First-principles data

MnWSiS6 (space group P21/c, No. 14) by r2SCAN+rVV10 → formation energy -0.80 eV per atom
Au2RuTe3 (space group P-31m) by r2SCAN+rVV10 → ρ 10.65 g/cm³, energy relative to competing phases 270 meV atom⁻¹, atomization energy per atom 3.60 eV per atom, Fermi-level density of states 0.60 per eV per atom